Computed values

Formula  Symmetry  Case  Theory  Result  experimental value
Sc2MnSe4 (scandium manganese selenide)  No. 227  -  DFT (PBEsol)  lattice constant a 10.96 Å; density 4.643 g/cm³; mean distance to the nearest neighbour 2.535 Å; shortest distance from Sc to its first shell of neighbours 2.684 Å; longest distance from Sc to its first shell of neighbours 2.684 Å  a = 11.11 Å (spinel)
TaW3Mo2N6 (tantalum tungsten molybdenum nitride)  No. 156  +0.8% (0001) biaxial strain  r2SCAN meta-GGA  lattice constant a 2.902 Å; lattice constant c 17.16 Å; density 13.38 g/cm³; mean distance to the nearest neighbour 2.186 Å; shortest distance from Mo to its first shell of neighbours 2.215 Å; longest distance from Mo to its first shell of neighbours 2.244 Å  -